DFT results

| compound | system | functional | remark | binding energy offset of the hafnium 4f7/2 photoemission peak from the substrate's own peak [eV] |
|---|---|---|---|---|
| a-HfO2 functionalized with OH at 6.7 groups/nm² | surface Hf atom (bonded to 6 O, and to F of the adsorbate; 3.1 Å below the adsorbate-free surface's top heavy atom) beside reacted XeF2 (split into Xe (with no bond to the surface) and 2 × F (on Hf)), adsorbed at a surface density of 0.84 × 10¹⁴ per cm² | PBEsol ΔSCF on r2SCAN+rVV10 geometries | its lab check passed, but had no case like this; one small patch, and a learned potential made the glass; other products may be lower; less sure for a transition metal in a compound | 0.17 |